First-principles data

With vdW-DF-C09, we obtain for Y2Pt2NiPdIn2 [P3m1] (1 + 1 superlattice) (remark: doubtful: it includes the strain energy of another functional's geometry) a ΔH_f of -0.8 eV per atom.